According to r2SCAN-D4//PBE0-D3(BJ), the gas-phase reaction Hf(OiPr)4 → Hf(OH)(OiPr)3 + propene (remark: not checked against measurements) has an enthalpy of activation at 298 K (one step) of 244.4 kJ/mol. At the CCSD(T)//PBE0-D3(BJ) level, the gas-phase reaction Ga(OEt)3 + H2O → Ga(OH)(OEt)2 + EtOH (remark: not checked against measurements; the saddle lies below the separated products; the reactants first form a complex; the barrier from the reactants' complex may be much higher) shows a ΔH‡ (298 K), one step, relative to separated reactants of -33.9 kJ/mol. At the r2SCAN-D4//PBE0-D3(BJ) level, the gas-phase reaction MoCpH(CO)3 + NH3 → MoCp(NH2)(CO)3 + H2 (remark: not checked against measurements; the barrier from the reactants' complex may be much higher) shows a ΔH‡ (298 K), one step, relative to separated reactants of 260.8 kJ/mol. According to optB88-vdW//PBE0-D3(BJ), the gas-phase reaction HCOOH → H2O + CO (remark: the same calculation in ωB97M-V missed its lab check on main-group barriers) has an activation enthalpy at 298 K (one step) of 252.3 kJ/mol.